First-principles data

Within PBEsol, the (100) face of LaRu₂Si₂N (I4/mmm) (4.1 Å thick film) is found to have a surface energy σ of 2.0 J m⁻². The (100) face of nickel tin antimonide (Ni₃Sn₂Sb) (Cmcm) (17.7 Å thick film) was studied in MACE-MPA-0 (machine-learned potential), where its surface energy σ equals 1.1 J m⁻².